Task: estimate the DFT-r2SCAN result for Sn4Sb (110) (I41/a).
Answer: surface energy 0.26 J/m2

Q: What does DFT-r2SCAN give for HfMnCo4Al2 (113) (P4/mmm)?
A: The surface energy is 2.52 J/m2.